{"compound": "Hf2GeO6", "space_group": "P-3m1", "method": "PBEsol", "static permittivity": 47.9}
{"compound": "zinc-blende Si0.5Ge0.5", "space_group": "F-43m", "system": "uniaxial strain ∥ [111]: -2%", "method": "PBEsol", "lowest optical phonon at the zone centre (negative if imaginary) [cm⁻¹]": 412.3}
{"compound": "HfTa2W4N7", "space_group": "C2/m", "method": "r²SCAN", "volume [Å³/atom]": 10.8}
{"compound": "BiSb5Te6", "space_group": "P3m1", "system": "+1% uniaxial strain along [11-20], other dimensions held", "method": "PET-OMAD-S+D3(BJ) (machine-learned potential)", "energy relative to the unstrained cell [meV/atom]": 0.680, "uniaxial stress, positive in tension [GPa]": 0.719}
{"compound": "Ru2Co3Au3", "space_group": "P4mm", "method": "MACE-MPA-0 (machine-learned potential)", "elastic constant C44 [GPa]": 63.89}
{"compound": "Nb5N6", "space_group": "P6_3/mcm", "system": "(11-20) biaxial strain, ε = +1.5%", "method": "LDA", "calculated band gap [eV]": 0.00}
{"compound": "BaSrHf2O6", "space_group": "Fm-3m", "system": "+1.6% biaxial strain in the (110) plane, other dimensions held", "method": "PBE", "calculated smallest direct gap [eV]": 3.677}
{"compound": "NiAl2", "space_group": "P-3m1", "method": "PBEsol", "lowest optical phonon at the zone centre (negative if imaginary) [cm⁻¹]": 171.1}
{"compound": "Sc3Ga2N5", "space_group": "I4/mmm", "system": "+1% biaxial strain in the (100) plane", "method": "PBEsol", "energy relative to the unstrained cell [meV/atom]": 3.002, "mean in-plane stress, positive in tension [GPa]": 4.709}
{"compound": "Cr2O3", "space_group": "R-3c", "system": "-1% biaxial strain in the (10-10) plane", "method": "r²SCAN", "lattice constant c [Å]": 13.53, "density [g/cm³]": 5.268, "mean distance to the nearest neighbour [Å]": 1.955, "shortest distance from O to its first shell of neighbours [Å]": 1.953, "longest distance from O to its first shell of neighbours [Å]": 2.016, "strain normal to the (10-10) plane [%]": 0.971, "measured": "unstrained Cr2O3 (R-3c): density = 5.1 g/cm³; unstrained Cr2O3 (corundum (Al2O3 type), R-3c): a = 4.95, c = 13.66 Å"}
{"compound": "La2TiCoO6", "space_group": "Fm-3m", "method": "r²SCAN", "density [g/cm³]": 6.668, "mean distance to the nearest neighbour [Å]": 2.100, "lattice constant a [Å]": 7.823, "mean distance from the Co site to its 6 nearest neighbours [Å]": 1.985}
{"compound": "CrFe3O6", "space_group": "R3", "method": "PBE", "density [g/cm³]": 5.216, "mean distance to the nearest neighbour [Å]": 1.942, "lattice constant a [Å]": 5.003, "lattice constant c [Å]": 13.90, "mean distance from the Cr site to its 6 nearest neighbours [Å]": 1.987}